Calculated properties

HSE06 on r2SCAN geometries run on InP (F-43m) with a substitutional sulfur concentration of 1.2×10²¹ cm⁻³ (6.25% of the phosphorus sublattice), periodic doping, neutral charge state, lattice vectors held at pristine r2SCAN+rVV10 values, SOC off (remark: not checked against measurements) finished: Ω_cell × rms electron–dopant matrix element M_kk′ for k and k′ 1.07 Å⁻¹ apart at 0.81 eV from the band edge = 62 eV Å³
transition-state theory on HSE06-D3(BJ)//r2SCAN+rVV10 run on amorphous SiO2 with 4.1 OH per nm², reaction Mo(CO)6 → Mo(CO)5* + CO at a full inhibitor layer of methanesulfonic acid (bound by MeSO3H + OH* → CH3SO3* + H2O; 3.4 per nm²), 1.45 nm² cell, gas at 10 Pa (remark: not checked against measurements; one patch of a glass that a learned potential made; the slab has a lower form; with estimated vibrations) finished: log10 k_fwd (k_fwd in s⁻¹, adsorbed reactant) at 250 °C = -7.4
PBEsol + non-self-consistent spin-orbit coupling on rescaled r2SCAN geometries run on NbSi2 (niobium disilicide) (P6_222, no. 180), unsupported Ø 0.45 nm nanowire with [10-10] axial orientation, made, 9 atoms per unit cell, composition Nb3Si6, T = 300 K, transport along the wire axis (remark: not checked against measurements; partly reconstructed from the ideal cut; very sensitive to the Fermi level) finished: ballistic Landauer conductance at μ − E_F = -0.2 eV = 1.86 G₀, ballistic Landauer conductance at μ − E_F = -0.1 eV = 2.31 G₀, ballistic Landauer conductance at μ − E_F = +0.1 eV = 1.21 G₀, ballistic Landauer conductance at μ − E_F = +0.2 eV = 1.65 G₀
HSE06 on r2SCAN+rVV10 geometries run on wurtzite-structure AlN with 4.17% of its cation sites occupied by B, (0001) film, in-plane biaxial strain +1%, a single quasi-random Al46B2N48 configuration, best (lowest) unconstrained path found for reversing P in 48 f.u. (remark: not checked against measurements) finished: polarisation switching barrier = 80.5 meV per formula unit
PBEsol ΔSCF on r2SCAN+rVV10 geometries run on amorphous HfO2 with 6.7 F atoms/nm², C atom (bonded to 3 H and Si; one of 3 alike) of intact adsorbed SiMe3(NMe2), adsorbed at a surface density of 0.84 × 10¹⁴ per cm² (remark: not checked against measurements; one small patch, and a learned potential made the glass; the surface is metastable, as it has a lower form) finished: shift in carbon 1s binding energy from its value for C bonded to 3 H and one Si in N,N-dimethyltrimethylsilylamine vapour = 0.48 eV
RPBE on rescaled rev-vdW-DF2 geometries run on atomic hydrogen incorporated interstitially just below the (111)-oriented Pt surface, most stable subsurface site at depths of 2.15 to 4.3 Å, 2.1 H per nm² (remark: the same calculation in rev-vdW-DF2 missed its lab check on pure metals) finished: energy change per hydrogen atom absorbed from H2 gas (negative if energy is released) = 0.69 eV, energy relative to adsorbed H = 1.05 eV
PBEsol + defect scattering theory run on CoSi (cobalt monosilicide) (P2_13, no. 198), tantalum on the cobalt site (TaCo) (remark: not checked against measurements; only the initial slope, as a whole at.% may add far less; may not be converged with the cell's size; it's magnetic in only some functionals) finished: residual resistivity per atomic percent in the dilute limit = 2870 μΩ cm per at.%
DFT-HSE06 run on wurtzite aluminum nitride (P6_3mc, no. 186), nitrogen antisite on the aluminum site (NAl), charge -1, spin 1/2, about Cs symmetry, nucleus: Al with 4 N at 1.89 to 1.90 Å, 5.89 Å from the atom with the most spin, mean of 2 alike (remark: the isotropic part lacks core polarization) finished: isotropic ²⁷Al HFCC = 2.46 MHz, ²⁷Al anisotropic hyperfine constant b (A∥ = a + 2b) = 0.23 MHz
HSE06//r2SCAN+rVV10 run on initially bare m-ZrO2(-111) after substitution of 0.8 O/nm² by 2 Br per O removed, periodic surface cell, 1.33 nm² in area finished: energy of the slab's highest occupied electronic state, with the vacuum level at zero = -7.47 eV, LUMO energy of the slab with respect to the vacuum level = -2.81 eV
DFT-r2SCAN run on wurtzite-structure Al0.75Sc0.25N with 16.7% of its cation sites occupied by Y, zero pressure, one Al28Sc12Y8N48 SQS, single-domain state (remark: not checked against measurements) finished: elastic constant C11 = 263 GPa, elastic constant C12 = 141 GPa, elastic constant C13 = 126 GPa, elastic constant C33 = 195 GPa, elastic constant C44 = 90 GPa
DFT-PBEsol run on antipolar orthorhombic (Pbca) ZrO2 doped with 6.25 cat.% Si, film constrained in plane to the (111) net of the polar phase, biaxially strained by -3%, own lowest-energy orientation, alloy modeled by one Zr30Si2O64 SQS (remark: not checked against measurements) finished: smallest pseudocubic lattice constant = 4.969 Å, intermediate edge length of the pseudocubic cell = 5.027 Å, longest pseudocubic lattice constant = 5.177 Å
DFT-r2SCAN run on diamond cubic silicon (Fd-3m, no. 227), substitutional gallium dopant (GaSi), lowest-energy configuration for each charge state finished: triply degenerate eigenvalue of the elastic dipole tensor (q = -1, E_F = E_v, > 0 for dilatation of the crystal) = 1.6 eV